Calculated properties

[r²SCAN molecular dynamics] hydroxylated monoclinic HfO2(-111), with 2.3 terminal OH and 2.3 bridging OH per nm², then modified (OH replaced by F: 4.6 per nm²), recoil ejection of HfF from the surface, kick along the outward normal to the group HfF as a whole with ligands that it shared with its neighbours, which has 5 Hf-O, 1 Hf-F and 1 F-Hf bonds to the surface and whose Hf lies 1.19 Å below the highest atom, 1.31 nm² cell at 0 K (remark: not checked against measurements): outward kinetic energy left to the HfF2O once it has escaped (estimated after a recoil of 20.61 eV) = 0.82 eV, outward kinetic energy left to the HfF2O once it has escaped (estimated after a recoil of 24.4 eV) = 2.70 eV, outward kinetic energy left to the HfF2O once it has escaped (estimated after a recoil of 27.75 eV) = 4.53 eV, outward kinetic energy left to the HfF2 once it has escaped (estimated after a recoil of 31.39 eV) = 5.57 eV
[r2SCAN] a-In–Ga–Zn–O with cation ratio In:Ga:Zn = 5:1:3, O atom (bonded to 3 In; 3.99 Å from the defect) at interstitial H (charge -1; as H on metal; nearest metals Zn at 1.7 Å, In at 1.9 Å, Zn at 2.6 Å, In at 3.2 Å and In at 3.3 Å) (remark: not checked against measurements; a learned potential made the glass; usually not the lowest form at this charge; includes a lasting rearrangement of the glass; without the cell's charged background, about 0.2 eV higher per unit of positive charge; with the core hole its sign may differ): initial-state O 1s binding-energy shift (relative to its element's mean in the defect-free film) = -0.28 eV, initial-state O 1s binding-energy shift (relative to the same atom without the defect) = 0.05 eV
[PBE0-D3(BJ)//ωB97X-D3(BJ)] gas-phase reaction between WOF₄ and GeH₃ yielding WOF₃ and GeH₃F by abstraction (remark: the same calculation in ωB97M-V missed its lab check on transition metals' reaction enthalpies; strong spin-orbit coupling is left out): reaction enthalpy at 298 K = 11.2 kJ/mol
[r2SCAN] ZnS (zinc monosulfide) (F4̄3m), Li on Zn's site at the Zn core of the 30° Shockley partial, Burgers vector 1/6⟨112⟩, line along ⟨110⟩, glide plane (111), core structure: glide set, unreconstructed, one defect per 15.2 Å of line (remark: this method missed its lab check in Si; includes the potential of a charged line, which depends on the cell): binding energy to the dislocation (positive if they attract, charge -1) = 0.87 eV
[r²SCAN+rVV10] anatase TiO₂(001) without adsorbates, etch step CF3I(g) → CF3 (on 1 O and 1 Ti) + I (on 1 Ti), with the surface's Ti-O parted (CF3I breaking its C-I bond), 1.28 nm² cell (remark: the surface is metastable, as it has a lower form): zero-point correction to the activation barrier (from the adsorbed state) = -0.02 eV, zero-point correction to the transition-state energy (relative to the separated reactants) = 0.00 eV, zero-point correction to the adsorption energy before reaction = 0.02 eV, zero-point correction to the reaction energy (from the separated reactants to the product) = 0.07 eV
[DD-PBE0 on r²SCAN geometries] an extra Sb atom in amorphous sp²-bonded BN, mean over cells' lowest sites (remark: not checked against measurements; the glass is a bond-switching model; the guest binds to a flaw of the glass in some cells): transition level above valence band (+2/+1) = 1.19 eV, transition level above valence band (+1/0) = 1.65 eV
[r²SCAN+rVV10] Zr₂Al₂O₇ in the amorphous state, one N2 molecule, at one cell's bottleneck, centred 1.51 Å from the nearest atom of the undisturbed glass, closest contact N to O 2.17 Å, at the transition state (remark: a learned potential made the glass; bonds of the glass change; for the intact gas, which may also react with the glass; the gas is partly an ion, which semilocal DFT favours; a lower path may be missing): harmonic wavenumber of the guest with the glass held still (highest mode) = 2300 cm-1, harmonic wavenumber of the guest with the glass held still (2nd highest mode) = 470 cm-1, harmonic wavenumber of the guest with the glass held still (3rd highest mode) = 410 cm-1, harmonic wavenumber of the guest with the glass held still (4th highest mode) = 370 cm-1, harmonic wavenumber of the guest with the glass held still (5th highest mode) = 340 cm-1
[ωB97M-V/C-PCM//B3LYP-D4] the aqueous cleavage of the Si-N bond of SiF3-NHSiH3 (a cluster model of silicon nitride) by OH⁻, no further explicit waters, etchant at 1 mol/L, associative path (remark: this method missed its lab check; the change with temperature is unreliable; with so few waters the barrier may be far off; ωB97M-V's Si-N barriers are far below those from measured etch rates): log10 of the Eyring rate per bond in s⁻¹ (80 °C, 1 mol/L of etchant) = -5.2
[HSE06] O vacancy near the interface of SiO₂ on the polar faces of GaN, 1.4 Å into the amorphous SiO2 from interface 2, the N face, (000-1), of GaN against SiO2 (remark: one site in one model; shallow levels aren't counted; includes a wider rearrangement of the stack): stable charge with the Fermi level at the VBM of GaN = 2 e, stable charge with the Fermi level at the CBM of GaN = 0.00 e
[RPBE//rev-vdW-DF2] the reaction Co(CO)(NO)* → Co(NO)* + CO* on Al/Co-terminated CoAl(110) precovered with 11.0 O per nm², 0.91 nm² cell (remark: this method puts whole depositions too far uphill; the surface itself rearranges; may include the slab's own magnetism; the layer rearranges into a higher form than its reference, and a lower one may exist): reaction energy (each species adsorbed separately) = -0.88 eV
[r²SCAN-D4/SMD//B3LYP-D4 with no outer waters] aqueous-phase ligand exchange equilibrium [Ti(H₂O)₆]³⁺ + NH₂OH ⇄ [Ti(NH₂OH)(H₂O)₅]³⁺ + H₂O, ligand, in any protonation state: hydroxylamine (remark: the same calculation in ωB97M-V/SMD missed its lab check; the method's mean absolute error on like measurements is 10.1 log units): log10 of the binding constant at 25 °C = 7.9
[B3LYP-D4/C-PCM] the second transition state in the aqueous cleavage of the Si-C bond of Si(OH)3-CF3 (a cluster model of a low-k film, as made or after a plasma) by OH⁻, 3 further explicit waters, etchant at 1 mol/L, associative path; at this point: Si-C breaks and H transfer: Si-C distance (bond to the leaving group) = 2.835 Å, magnitude of the imaginary frequency = 99 cm-1
[r²SCAN+rVV10 with HSE06 band edges + a hydrogenic model with r²SCAN's band mass] ordered AlSb₀.₅As₀.₅ (P4̄m2), C on the As site (C_As), an ordered alloy, in the growth that favours it most, with chemical potentials relative to the elements of 0 eV for C and -0.82 eV for As (remark: not checked against measurements): formation energy with Fermi level at valence band top (charge 0) = 2.07 eV
[r2SCAN] In-Ga-O in the amorphous phase (In:Ga at. ratio 3:1), In atom (bonded to 7 O; 3.30 Å from the defect) at interstitial H (charge -1; as H on metal; nearest metals In at 1.7 Å, In at 2.0 Å, In at 3.0 Å, In at 3.3 Å and In at 3.4 Å) (remark: not checked against measurements; a learned potential made the glass; usually not the lowest form at this charge; without the cell's charged background, about 0.2 eV higher per unit of positive charge; with the core hole its sign may differ): initial-state In 1s binding-energy shift (relative to its element's mean in the defect-free film) = -0.10 eV, initial-state In 1s binding-energy shift (relative to the same atom without the defect) = 0.04 eV
[r²SCAN+rVV10] a shorted capacitor of polar (Pca21) ZrO2 (001) between W(110) electrodes, 8 cation planes thick, bcc W strained to fit the film, abrupt single-domain model, polarization counted from cubic fluorite, polarized from bottom to top, with one O moved from the film's outermost layer into the electrode at the bottom interface, one per 80 Å², neutral cell (remark: not checked against measurements): number of electrons that the defect gives the bottom electrode's own atoms (Bader) = -0.06, number of electrons that the defect gives the top electrode's own atoms (Bader) = -0.06, Bader charge of the moved O = -1.18 e, depth of the moved O past the electrode's first metal plane = 0.63 Å
[transition-state theory on rev-vdW-DF2//r²SCAN+rVV10] otherwise clean AlAs(110), reaction PH2* → PH* + H* (decomposition of an adsorbed fragment; the group's H moves to a surface Al atom that is two bonds from its site, and its P atom bonds to a surface As atom that is three or more bonds from its site) at two bonded surface atoms (Al-PH2 and As-H), 1.36 nm² cell (remark: r2SCAN+rVV10 missed its lab check on barriers; a lower path may exist): log10 of the rate constant of crossing the barrier in s⁻¹ (400 °C) = 1.6, log10 of the rate constant of crossing the barrier in s⁻¹ (550 °C) = 3.5, log10 of the rate constant of crossing the barrier in s⁻¹ (700 °C) = 4.8